Computed values

With r²SCAN, we obtain for a (0001)-oriented hexagonal NaLiO surface (P6$_{3}$/mmc, no. 194) a surface energy of 0.53 J/m².
Calculations on a (100)-oriented cubic LaP$_{3}$N$_{6}$ surface (Pa-3, no. 205) with r²SCAN yield a surface energy of 1.44 J/m².